First-principles data

Calculations on Cu3Al in P3m1 with HISS yield a density of states within about 0.2 eV of the Fermi energy of 0.226 states/eV per atom.
Calculations on a (101) film of BaPt4Al4 (about 8 Å thick (on the ordered crystal's own axes), with In for the outermost Al) with HISS+SOC yield a density of states within about 0.2 eV of the Fermi energy of 0.384 states/eV per atom.